Relaxed structures from a DFT study of a Si vacancy near the interface of pseudomorphic Ge on Si(001)

They can include metastable forms and reference structures, such as a clean host or a free molecule. Learned potentials proposed many of the starting structures, and made any amorphous part.

A periodic cell (Ge120Si119, charge -1, net moment 1 μB), relaxed in r2SCAN:
239
Lattice="12.174 0 0 0 12.174 0 0 0 33.8162" pbc="T T T"
Ge 7.891 0.613 0.69
Ge 11.546 1.834 0.695
Ge 3.026 3.047 0.694
Ge 6.675 4.262 0.691
Ge 10.33 5.49 0.686
Ge 1.806 6.705 0.689
Ge 5.452 7.921 0.687
Ge 9.095 9.146 0.677
Ge 0.586 10.358 0.694
Ge 4.239 11.574 0.696
Ge 9.714 7.317 2.148
Ge 12.158 0.009 2.164
Ge 3.638 1.225 2.166
Ge 7.288 2.439 2.161
Ge 10.943 3.664 2.158
Ge 2.421 4.878 2.156
Ge 6.069 6.093 2.154
Ge 1.2 8.53 2.159
Ge 4.85 9.745 2.16
Ge 8.503 10.964 2.16
Ge 1.813 0.613 3.625
Ge 5.466 1.829 3.625
Ge 9.118 3.048 3.619
Ge 0.597 4.267 3.62
Ge 4.248 5.483 3.62
Ge 7.898 6.698 3.616
Ge 11.545 7.919 3.614
Ge 3.028 9.134 3.623
Ge 6.68 10.349 3.622
Ge 10.333 11.569 3.621
Ge 6.078 0.002 5.088
Ge 9.73 1.222 5.086
Ge 1.209 2.441 5.087
Ge 4.861 3.657 5.087
Ge 8.512 4.874 5.083
Ge 12.162 6.094 5.082
Ge 3.643 7.308 5.086
Ge 7.295 8.523 5.085
Ge 10.947 9.743 5.086
Ge 2.426 10.96 5.089
Ge 7.907 0.608 6.55
Ge 11.559 1.827 6.55
Ge 6.69 4.262 6.549
Ge 10.341 5.479 6.547
Ge 1.818 6.697 6.548
Ge 5.472 7.912 6.55
Ge 9.124 9.129 6.55
Ge 3.038 3.045 6.55
Ge 0.602 10.347 6.55
Ge 4.255 11.565 6.552
Ge -0.001 0 8.015
Ge 3.651 1.219 8.015
Ge 7.303 2.435 8.014
Ge 10.956 3.654 8.014
Ge 2.433 4.872 8.014
Ge 6.086 6.087 8.015
Ge 9.739 7.303 8.015
Ge 1.216 8.522 8.016
Ge 4.869 9.738 8.016
Ge 8.521 10.956 8.014
Ge 1.828 0.605 9.479
Ge 5.48 1.824 9.479
Ge 9.132 3.041 9.477
Ge 0.611 4.258 9.479
Ge 4.262 5.476 9.479
Ge 7.915 6.692 9.479
Ge 11.569 7.907 9.48
Ge 3.045 9.126 9.48
Ge 6.697 10.343 9.479
Ge 10.349 11.561 9.478
Ge 9.746 1.215 10.941
Ge 1.226 2.432 10.943
Ge 4.877 3.651 10.945
Ge 8.529 4.867 10.944
Ge 0.01 6.082 10.948
Ge 3.659 7.301 10.947
Ge 7.311 8.518 10.945
Ge 10.962 9.734 10.943
Ge 2.441 10.952 10.944
Ge 6.092 12.17 10.943
Ge 7.922 0.603 12.403
Ge 11.575 1.819 12.404
Ge 3.055 3.036 12.409
Ge 6.706 4.257 12.409
Ge 10.357 5.472 12.408
Ge 1.841 6.684 12.415
Ge 5.488 7.906 12.411
Ge 9.139 9.122 12.408
Ge 0.617 10.337 12.406
Ge 4.27 11.558 12.408
Ge 3.668 1.21 13.873
Ge 7.32 2.428 13.87
Ge 10.973 3.645 13.87
Ge 2.459 4.858 13.883
Ge 6.104 6.082 13.879
Ge 9.752 7.297 13.875
Ge 1.229 8.512 13.874
Ge 4.882 9.733 13.876
Ge 8.535 10.952 13.867
Ge 0.014 12.166 13.868
Ge 1.842 0.597 15.329
Ge 5.499 1.815 15.335
Ge 9.15 3.032 15.33
Ge 0.627 4.248 15.334
Ge 7.93 6.69 15.343
Ge 11.579 7.9 15.338
Ge 3.057 9.117 15.335
Ge 6.713 10.345 15.332
Ge 10.364 11.555 15.328
Ge 4.291 5.459 15.35
Ge 9.765 1.207 16.798
Ge 1.24 2.421 16.8
Ge 4.913 3.629 16.824
Ge 8.547 4.855 16.801
Ge 0.017 6.071 16.806
Ge 3.669 7.29 16.804
Ge 7.325 8.526 16.805
Ge 10.976 9.733 16.799
Ge 2.452 10.947 16.8
Ge 6.113 12.168 16.808
Si 7.948 0.595 18.214
Si 11.591 1.806 18.209
Si 3.068 3.024 18.209
Si 6.754 4.227 18.237
Si 10.368 5.455 18.216
Si 1.842 6.68 18.212
Si 5.496 7.912 18.203
Si 9.156 9.13 18.215
Si 0.626 10.341 18.209
Si 4.28 11.556 18.204
Si 6.117 6.079 19.544
Si 3.674 1.201 19.571
Si 7.394 2.399 19.619
Si 10.984 3.623 19.578
Si 2.452 4.846 19.567
Si 9.762 7.293 19.558
Si 1.233 8.512 19.563
Si 4.874 9.734 19.57
Si 8.562 10.958 19.587
Si 0.026 12.163 19.579
Si 1.85 0.595 20.948
Si 5.517 1.814 20.916
Si 0.628 4.227 20.94
Si 4.287 5.487 20.897
Si 7.939 6.673 20.913
Si 11.581 7.904 20.925
Si 3.034 9.152 20.941
Si 6.714 10.339 20.914
Si 9.249 2.96 21.033
Si 10.395 11.549 20.973
Si 4.925 3.672 22.243
Si 1.251 2.413 22.328
Si 8.566 4.845 22.276
Si 0.017 6.069 22.265
Si 3.656 7.306 22.261
Si 7.317 8.503 22.266
Si 11.005 9.718 22.315
Si 2.365 10.946 22.346
Si 6.121 12.167 22.28
Si 9.952 1.139 22.486
Si 7.965 0.58 23.649
Si 3.106 3.084 23.589
Si 6.729 4.26 23.622
Si 10.38 5.45 23.632
Si 1.828 6.702 23.617
Si 5.478 7.918 23.617
Si 9.135 9.114 23.62
Si 4.254 11.579 23.612
Si 0.508 10.468 23.786
Si 11.892 1.668 23.989
Si 3.61 1.244 24.943
Si 1.18 8.538 24.937
Si 7.31 2.421 24.973
Si 11.002 3.623 25.001
Si 2.435 4.879 24.969
Si 6.089 6.089 24.97
Si 9.745 7.284 24.978
Si 4.849 9.748 24.969
Si 8.544 10.927 25.01
Si 1.51 0.776 25.955
Si 10.492 11.552 26.161
Si 5.448 1.835 26.312
Si 9.142 3.026 26.333
Si 4.249 5.507 26.324
Si 7.909 6.692 26.331
Si 11.555 7.931 26.332
Si 2.987 9.169 26.295
Si 6.678 10.344 26.322
Si 0.602 4.329 26.356
Si 2.246 11.089 27.462
Si 9.761 1.142 27.6
Si 1.178 2.445 27.617
Si 10.906 9.776 27.638
Si 6.051 0.007 27.663
Si 4.851 3.667 27.673
Si 8.513 4.859 27.68
Si 12.155 6.132 27.703
Si 3.619 7.346 27.669
Si 7.279 8.522 27.683
Si 4.131 11.612 28.91
Si 7.909 0.609 28.994
Si 11.535 1.83 28.996
Si 3.008 3.043 29
Si 6.678 4.268 29.035
Si 10.328 5.487 29.043
Si 1.811 6.725 29.045
Si 5.444 7.928 29.03
Si 9.109 9.14 29.024
Si 0.568 10.382 28.975
Si 4.79 9.789 30.322
Si 12.148 0.014 30.369
Si 3.616 1.224 30.362
Si 7.292 2.429 30.374
Si 10.935 3.647 30.38
Si 2.407 4.872 30.374
Si 6.059 6.098 30.39
Si 9.712 7.318 30.392
Si 1.196 8.568 30.368
Si 8.492 10.968 30.377
Si 1.797 0.619 31.739
Si 5.453 1.825 31.727
Si 9.108 3.049 31.746
Si 0.585 4.266 31.743
Si 4.233 5.478 31.744
Si 11.546 7.937 31.737
Si 3.016 9.154 31.739
Si 6.637 10.375 31.707
Si 10.323 11.578 31.738
Si 7.885 6.708 31.751
Si 6.059 0.009 33.098
Si 9.719 1.225 33.105
Si 1.198 2.443 33.104
Si 4.849 3.651 33.096
Si 8.499 4.877 33.103
Si 12.155 6.103 33.092
Si 3.626 7.317 33.092
Si 7.259 8.546 33.081
Si 10.932 9.755 33.101
Si 2.412 10.973 33.105

A periodic cell (Ge120Si119, charge -1, net moment 1 μB), relaxed in r2SCAN:
239
Lattice="12.174 0 0 0 12.174 0 0 0 33.8162" pbc="T T T"
Ge 7.911 0.612 0.702
Ge 11.564 1.83 0.705
Ge 3.043 3.047 0.704
Ge 6.695 4.266 0.7
Ge 10.347 5.482 0.703
Ge 1.824 6.7 0.704
Ge 5.476 7.916 0.701
Ge 9.127 9.135 0.702
Ge 0.607 10.352 0.704
Ge 4.26 11.569 0.703
Ge -0.001 0.004 2.17
Ge 3.652 1.221 2.169
Ge 7.304 2.439 2.167
Ge 10.956 3.656 2.169
Ge 2.434 4.873 2.169
Ge 6.085 6.091 2.167
Ge 9.737 7.309 2.168
Ge 1.216 8.526 2.17
Ge 4.868 9.742 2.168
Ge 8.52 10.96 2.169
Ge 1.826 0.612 3.629
Ge 5.478 1.83 3.628
Ge 9.13 3.047 3.628
Ge 0.608 4.264 3.628
Ge 4.26 5.482 3.628
Ge 7.912 6.699 3.627
Ge 11.563 7.916 3.628
Ge 3.043 9.134 3.628
Ge 6.694 10.35 3.628
Ge 10.346 11.568 3.628
Ge 6.086 0.003 5.09
Ge 9.738 1.22 5.091
Ge 1.217 2.438 5.091
Ge 4.869 3.655 5.09
Ge 8.521 4.872 5.09
Ge -0.001 6.09 5.091
Ge 3.652 7.307 5.091
Ge 7.303 8.524 5.091
Ge 10.956 9.742 5.091
Ge 2.434 10.96 5.091
Ge 7.913 0.611 6.552
Ge 11.565 1.829 6.552
Ge 3.043 3.046 6.552
Ge 6.695 4.263 6.552
Ge 10.347 5.481 6.552
Ge 1.825 6.698 6.552
Ge 5.478 7.915 6.552
Ge 9.13 9.133 6.552
Ge 0.608 10.35 6.552
Ge 4.261 11.568 6.552
Ge 0 0.002 8.014
Ge 3.652 1.22 8.015
Ge 7.304 2.437 8.015
Ge 10.956 3.654 8.014
Ge 2.435 4.872 8.014
Ge 6.087 6.089 8.015
Ge 9.739 7.306 8.015
Ge 1.217 8.524 8.015
Ge 4.869 9.741 8.015
Ge 8.521 10.959 8.015
Ge 1.826 0.61 9.476
Ge 5.478 1.828 9.476
Ge 9.13 3.045 9.476
Ge 0.609 4.262 9.475
Ge 4.261 5.48 9.476
Ge 7.913 6.697 9.476
Ge 11.565 7.915 9.476
Ge 3.044 9.132 9.476
Ge 6.696 10.35 9.476
Ge 10.348 11.567 9.476
Ge 6.087 0.001 10.939
Ge 9.739 1.219 10.938
Ge 1.218 2.436 10.938
Ge 4.87 3.654 10.939
Ge 8.522 4.871 10.938
Ge 0.001 6.088 10.938
Ge 3.653 7.306 10.939
Ge 7.305 8.523 10.939
Ge 10.957 9.741 10.939
Ge 2.435 10.958 10.939
Ge 7.913 0.61 12.399
Ge 11.566 1.827 12.399
Ge 3.044 3.044 12.4
Ge 6.696 4.262 12.4
Ge 10.349 5.479 12.399
Ge 1.827 6.696 12.4
Ge 5.479 7.914 12.4
Ge 9.131 9.131 12.4
Ge 0.609 10.348 12.4
Ge 4.261 11.565 12.401
Ge 0 0.001 13.861
Ge 3.653 1.218 13.862
Ge 7.305 2.436 13.862
Ge 10.958 3.653 13.862
Ge 2.437 4.87 13.863
Ge 6.088 6.088 13.864
Ge 9.741 7.304 13.862
Ge 1.218 8.522 13.863
Ge 4.869 9.739 13.864
Ge 8.521 10.958 13.862
Ge 1.827 0.609 15.321
Ge 5.479 1.826 15.322
Ge 9.132 3.043 15.321
Ge 0.61 4.26 15.321
Ge 4.264 5.477 15.324
Ge 7.916 6.695 15.322
Ge 11.566 7.912 15.322
Ge 3.043 9.128 15.323
Ge 6.696 10.349 15.322
Ge 10.348 11.566 15.32
Ge 6.088 0.001 16.789
Ge 9.742 1.218 16.787
Ge 1.218 2.434 16.787
Ge 4.874 3.651 16.791
Ge 8.525 4.868 16.788
Ge 0.001 6.085 16.788
Ge 3.65 7.3 16.79
Ge 7.307 8.522 16.786
Ge 10.957 9.74 16.786
Ge 2.435 10.956 16.786
Si 7.916 0.608 18.193
Si 11.568 1.824 18.194
Si 3.045 3.042 18.193
Si 6.704 4.255 18.197
Si 10.351 5.473 18.196
Si 1.824 6.688 18.199
Si 5.481 7.911 18.189
Si 9.132 9.132 18.194
Si 0.609 10.349 18.192
Si 4.26 11.567 18.192
Si 6.09 6.086 19.547
Si 9.743 7.304 19.547
Si 1.217 8.521 19.549
Si 4.872 9.738 19.544
Si 3.647 1.217 19.553
Si 7.319 2.43 19.559
Si 10.959 3.647 19.556
Si 2.426 4.857 19.56
Si 8.53 10.96 19.553
Si 0.002 12.172 19.554
Si 1.821 0.616 20.922
Si 5.48 1.825 20.905
Si 9.151 3.021 20.932
Si 0.606 4.231 20.934
Si 4.26 5.476 20.906
Si 7.918 6.694 20.909
Si 11.568 7.916 20.915
Si 3.042 9.135 20.907
Si 6.697 10.35 20.906
Si 10.351 11.574 20.923
Si 6.09 0.003 22.268
Si 9.798 1.215 22.326
Si 1.167 2.395 22.327
Si 4.863 3.649 22.266
Si 8.528 4.862 22.265
Si -0.001 6.08 22.266
Si 3.651 7.307 22.263
Si 7.313 8.526 22.266
Si 10.972 9.752 22.282
Si 2.426 10.959 22.275
Si 7.926 0.604 23.618
Si 3.033 3.029 23.617
Si 6.695 4.256 23.619
Si 10.354 5.459 23.628
Si 1.826 6.695 23.622
Si 5.481 7.918 23.619
Si 9.138 9.143 23.627
Si 0.615 10.363 23.639
Si 4.257 11.574 23.622
Si 11.615 1.661 23.787
Si 3.584 1.198 24.991
Si 7.296 2.426 24.977
Si 10.965 3.605 24.961
Si 2.427 4.86 24.975
Si 6.087 6.088 24.974
Si 9.749 7.303 24.972
Si 1.22 8.535 24.972
Si 4.881 9.75 24.975
Si 8.591 10.986 24.994
Si 1.646 0.569 26.203
Si 10.519 11.657 26.201
Si 5.447 1.818 26.318
Si 9.13 3.043 26.331
Si 0.594 4.258 26.331
Si 4.255 5.481 26.328
Si 7.917 6.701 26.329
Si 11.568 7.932 26.333
Si 3.045 9.146 26.331
Si 6.727 10.364 26.318
Si 9.761 1.193 27.645
Si 1.203 2.396 27.64
Si 10.965 9.81 27.627
Si 2.394 11.003 27.631
Si 6.084 0.004 27.679
Si 4.86 3.648 27.681
Si 8.519 4.87 27.684
Si 12.172 6.095 27.682
Si 3.652 7.314 27.684
Si 7.312 8.535 27.681
Si 7.926 0.612 29.02
Si 11.559 1.832 29.029
Si 3.022 3.031 29.019
Si 6.69 4.262 29.04
Si 10.346 5.485 29.042
Si 1.824 6.7 29.042
Si 5.481 7.921 29.039
Si 9.153 9.157 29.013
Si 0.608 10.355 29.024
Si 4.237 11.572 29.012
Si 12.172 0.005 30.39
Si 3.647 1.218 30.389
Si 7.308 2.433 30.392
Si 10.956 3.654 30.396
Si 2.43 4.863 30.389
Si 6.085 6.091 30.398
Si 9.741 7.323 30.387
Si 1.214 8.533 30.393
Si 4.859 9.752 30.387
Si 8.523 10.964 30.389
Si 6.692 10.355 31.748
Si 1.823 0.612 31.756
Si 5.477 1.828 31.751
Si 9.129 3.048 31.758
Si 0.606 4.264 31.759
Si 4.255 5.478 31.755
Si 7.915 6.706 31.753
Si 11.564 7.92 31.757
Si 3.041 9.136 31.757
Si 10.348 11.571 31.756
Si 6.085 0.004 33.111
Si 9.738 1.222 33.115
Si 1.217 2.438 33.115
Si 4.869 3.654 33.112
Si 8.521 4.877 33.111
Si 12.173 6.092 33.114
Si 3.649 7.307 33.112
Si 7.3 8.529 33.11
Si 10.954 9.745 33.115
Si 2.433 10.961 33.115

A periodic cell (Ge120Si119, charge -1, net moment 1 μB), relaxed in r2SCAN:
239
Lattice="12.174 0 0 0 12.174 0 0 0 33.8162" pbc="T T T"
Ge 7.925 0.63 0.692
Ge 11.569 1.844 0.695
Ge 3.048 3.064 0.693
Ge 6.717 4.304 0.67
Ge 10.353 5.503 0.69
Ge 1.821 6.715 0.687
Ge 5.489 7.936 0.683
Ge 9.143 9.152 0.696
Ge 0.612 10.366 0.695
Ge 4.273 11.582 0.681
Ge 7.315 2.467 2.144
Ge 0.003 0.017 2.162
Ge 3.659 1.233 2.153
Ge 10.957 3.671 2.157
Ge 2.431 4.889 2.157
Ge 6.091 6.109 2.155
Ge 9.743 7.323 2.163
Ge 1.216 8.537 2.161
Ge 4.874 9.757 2.155
Ge 8.526 10.976 2.162
Ge 1.833 0.621 3.618
Ge 5.487 1.849 3.608
Ge 9.133 3.06 3.621
Ge 0.608 4.275 3.621
Ge 4.262 5.494 3.614
Ge 7.914 6.712 3.621
Ge 11.567 7.926 3.626
Ge 3.047 9.142 3.616
Ge 6.698 10.363 3.619
Ge 10.351 11.579 3.624
Ge 6.088 0.018 5.078
Ge 9.737 1.23 5.085
Ge 1.216 2.445 5.082
Ge 4.867 3.665 5.08
Ge 8.518 4.882 5.086
Ge 12.171 6.096 5.089
Ge 3.651 7.316 5.083
Ge 7.302 8.535 5.086
Ge 10.955 9.75 5.089
Ge 2.435 10.966 5.083
Ge 7.911 0.616 6.548
Ge 11.564 1.833 6.548
Ge 3.042 3.051 6.546
Ge 6.691 4.268 6.548
Ge 1.825 6.702 6.548
Ge 5.476 7.92 6.548
Ge 0.609 10.355 6.549
Ge 4.262 11.575 6.543
Ge 10.344 5.485 6.551
Ge 9.128 9.137 6.551
Ge 12.168 0.004 8.014
Ge 3.646 1.222 8.011
Ge 7.296 2.439 8.014
Ge 10.95 3.656 8.014
Ge 2.429 4.874 8.013
Ge 6.08 6.091 8.013
Ge 9.732 7.308 8.016
Ge 1.212 8.526 8.014
Ge 4.864 9.746 8.011
Ge 8.514 10.961 8.014
Ge 1.821 0.608 9.476
Ge 5.47 1.824 9.478
Ge 9.123 3.043 9.477
Ge 0.602 4.261 9.476
Ge 4.254 5.478 9.478
Ge 7.905 6.695 9.478
Ge 11.559 7.913 9.478
Ge 3.039 9.131 9.476
Ge 6.688 10.347 9.478
Ge 10.341 11.565 9.477
Ge 9.727 1.214 10.942
Ge 1.208 2.432 10.941
Ge 4.859 3.649 10.943
Ge 8.509 4.866 10.943
Ge 12.164 6.084 10.943
Ge 3.642 7.302 10.943
Ge 7.292 8.518 10.944
Ge 10.945 9.736 10.943
Ge 2.424 10.953 10.943
Ge 6.073 12.169 10.945
Ge 7.9 0.601 12.406
Ge 11.555 1.818 12.403
Ge 3.033 3.035 12.406
Ge 6.683 4.253 12.408
Ge 10.336 5.472 12.405
Ge 1.816 6.687 12.407
Ge 5.466 7.905 12.409
Ge 9.118 9.123 12.407
Ge 0.598 10.338 12.406
Ge 4.248 11.554 12.411
Ge 3.637 1.207 13.872
Ge 7.288 2.425 13.872
Ge 10.942 3.642 13.866
Ge 2.422 4.858 13.873
Ge 6.071 6.076 13.875
Ge 9.722 7.294 13.872
Ge 1.201 8.509 13.872
Ge 4.849 9.724 13.878
Ge 8.502 10.946 13.871
Ge 12.158 12.163 13.868
Ge 1.81 0.592 15.33
Ge 5.462 1.812 15.336
Ge 9.117 3.029 15.328
Ge 0.593 4.245 15.33
Ge 4.246 5.461 15.339
Ge 7.897 6.682 15.336
Ge 11.549 7.896 15.333
Ge 3.023 9.106 15.343
Ge 6.676 10.335 15.335
Ge 10.331 11.551 15.328
Ge 9.72 1.2 16.795
Ge 1.195 2.415 16.796
Ge 4.853 3.634 16.81
Ge 8.508 4.85 16.798
Ge 12.153 6.066 16.801
Ge 3.623 7.274 16.817
Ge 7.281 8.507 16.803
Ge 10.935 9.723 16.796
Ge 2.412 10.938 16.801
Ge 6.064 12.159 16.806
Si 7.897 0.589 18.206
Si 11.544 1.801 18.205
Si 3.017 3.018 18.209
Si 6.689 4.238 18.211
Si 10.331 5.453 18.213
Si 1.794 6.654 18.23
Si 5.453 7.896 18.212
Si 9.11 9.113 18.206
Si 0.585 10.326 18.207
Si 4.234 11.548 18.213
Si 3.615 1.197 19.574
Si 7.294 2.409 19.573
Si 10.933 3.619 19.571
Si 2.39 4.813 19.596
Si 6.075 6.067 19.562
Si 9.72 7.284 19.562
Si 1.189 8.498 19.566
Si 4.842 9.723 19.573
Si 8.505 10.938 19.567
Si 12.144 12.149 19.568
Si 1.785 0.581 20.945
Si 5.453 1.804 20.919
Si 9.122 3.006 20.948
Si 4.242 5.448 20.909
Si 7.898 6.69 20.932
Si 11.541 7.89 20.933
Si 3.007 9.115 20.935
Si 6.675 10.333 20.927
Si 10.327 11.54 20.942
Si 0.563 4.171 20.984
Si 9.712 1.174 22.331
Si 4.833 3.625 22.278
Si 8.502 4.85 22.279
Si 12.153 6.049 22.279
Si 3.652 7.279 22.261
Si 7.316 8.529 22.303
Si 10.936 9.713 22.307
Si 2.383 10.937 22.31
Si 6.06 12.16 22.283
Si 1.121 2.316 22.398
Si 3.005 2.997 23.642
Si 6.665 4.249 23.629
Si 10.332 5.446 23.642
Si 1.838 6.641 23.607
Si 5.471 7.91 23.625
Si 4.23 11.548 23.629
Si 7.875 0.57 23.666
Si 9.114 9.196 23.702
Si 0.566 10.314 23.703
Si 11.472 1.612 23.851
Si 3.6 1.179 25
Si 7.274 2.43 24.985
Si 10.916 3.602 25.011
Si 2.425 4.837 24.988
Si 6.084 6.087 24.982
Si 9.748 7.312 24.977
Si 1.252 8.458 24.955
Si 4.875 9.74 24.98
Si 8.635 11.065 25.121
Si 11.966 11.84 25.37
Si 5.442 1.818 26.342
Si 0.588 4.249 26.337
Si 4.256 5.476 26.334
Si 7.915 6.718 26.331
Si 11.592 7.941 26.312
Si 3.052 9.13 26.332
Si 6.717 10.392 26.3
Si 1.769 0.553 26.369
Si 9.09 3.025 26.375
Si 11.135 10.03 27.335
Si 9.735 1.072 27.504
Si 6.104 0.013 27.696
Si 1.194 2.419 27.699
Si 4.859 3.655 27.695
Si 8.51 4.89 27.686
Si 0.008 6.104 27.681
Si 3.678 7.316 27.688
Si 7.34 8.581 27.656
Si 2.498 10.96 27.722
Si 9.258 9.316 28.827
Si 7.957 0.66 28.99
Si 11.482 1.805 28.963
Si 3.028 3.05 29.044
Si 6.69 4.284 29.046
Si 10.349 5.51 29.029
Si 1.839 6.711 29.037
Si 5.518 7.946 29.031
Si 0.623 10.379 28.992
Si 4.304 11.584 29.066
Si 9.784 7.432 30.275
Si 8.554 10.999 30.335
Si 12.172 0.029 30.359
Si 3.658 1.235 30.407
Si 7.313 2.453 30.383
Si 10.951 3.653 30.361
Si 2.439 4.885 30.4
Si 6.099 6.12 30.394
Si 1.218 8.55 30.371
Si 4.896 9.753 30.408
Si 1.816 0.629 31.744
Si 9.136 3.071 31.742
Si 0.599 4.272 31.739
Si 7.96 6.773 31.686
Si 11.569 7.947 31.729
Si 3.047 9.156 31.743
Si 6.74 10.369 31.73
Si 10.358 11.59 31.733
Si 5.49 1.851 31.753
Si 4.27 5.505 31.755
Si 6.108 0.017 33.094
Si 9.747 1.24 33.098
Si 1.219 2.455 33.105
Si 4.879 3.676 33.108
Si 8.545 4.927 33.065
Si 12.168 6.109 33.087
Si 3.651 7.33 33.105
Si 7.325 8.549 33.097
Si 10.963 9.767 33.098
Si 2.435 10.979 33.102
